{"compound": "trigonal Bi₄As₂S₃", "space_group": "P3̄m1", "system": "elements: As and S", "method": "r2SCAN+rVV10", "energy of the cheapest swap of As and S [eV]": -0.07}